Calculated properties

Within ωB97X-D3(BJ), gaseous Hf(NMe2)2(OH)⁺ (singlet, cation of: bis(dimethylamido)(hydroxo)hafnium) is found to have a shortest centre–ligand Hf–N bond distance of 1.964 Å, a maximum Hf–N distance (central atom to ligand) of 1.983 Å, a Hf-O internuclear distance of 1.896 Å, a ∠N–Hf–N of 112 degrees, a minimum N-Hf-O angle of 111 degrees and a largest N–Hf–O bond angle of 115 degrees.
gaseous Hf(NMe2)2(OH)2⁺ (doublet, cation of: bis(dimethylamido)dihydroxohafnium) was studied in ωB97X-D3(BJ), where its shortest centre–ligand Hf–N bond distance equals 2.013 Å, its maximum Hf–N distance (central atom to ligand) equals 2.176 Å, its distance from central Hf to ligand O equals 1.915 Å, its ∠N–Hf–N equals 91 degrees, its minimum N-Hf-O angle equals 106 degrees and its largest N–Hf–O bond angle equals 111 degrees.
gaseous Hf(NMe2)3(SMe) was studied in PBE0-D3(BJ), where its smallest Hf-N interatomic distance, central atom to ligand equals 2.010 Å, its maximum centre–ligand Hf–N bond distance equals 2.021 Å, its r(Hf-S) between the central atom and the ligand equals 2.468 Å, its central Hf atomic charge from intrinsic atomic orbitals equals 1.27 e and its q(Hf) of the central atom from Bader analysis equals 2.37 e.
gaseous Hf(NHMe)4⁺ (doublet, cation of: tetrakis(methylamido)hafnium) was studied in ωB97X-D3(BJ), where its shortest centre–ligand Hf–N bond distance equals 2.003 Å, its maximum Hf–N distance (central atom to ligand) equals 2.251 Å, its minimum N-Hf-N angle equals 99 degrees and its largest ∠N–Hf–N equals 117 degrees.
gaseous Hf(NH2)2(NMe2)⁺ (singlet, cation of: diamido(dimethylamido)hafnium) was studied in ωB97X-D3(BJ), where its shortest centre–ligand Hf–N bond distance equals 1.968 Å, its maximum Hf–N distance (central atom to ligand) equals 1.995 Å, its minimum N-Hf-N angle equals 115 degrees and its largest ∠N–Hf–N equals 116 degrees.
one Hf atom on free-standing monolayer h-BN with a single B vacancy whose 3 rim atoms are replaced by O (at the saddle point for penetration through the sheet) was studied in r2SCAN+rVV10, where its d_min(Hf–N) equals 2.52 Å and its deformation energy of the sheet equals 7.54 eV.
gaseous Hf(NMe2)4(NCMe) (NCMe: acetonitrile) was studied in PBE0-D3(BJ), where its smallest Hf-N interatomic distance, central atom to ligand equals 2.048 Å, its maximum centre–ligand Hf–N bond distance equals 2.487 Å, its central Hf atomic charge from intrinsic atomic orbitals equals 1.35 e and its q(Hf) of the central atom from Bader analysis equals 2.49 e.
gaseous Hf(NMe2)4(NHMe2) was studied in PBE0-D3(BJ), where its smallest Hf-N interatomic distance, central atom to ligand equals 2.055 Å, its maximum centre–ligand Hf–N bond distance equals 2.528 Å, its central Hf atomic charge from intrinsic atomic orbitals equals 1.36 e and its q(Hf) of the central atom from Bader analysis equals 2.49 e.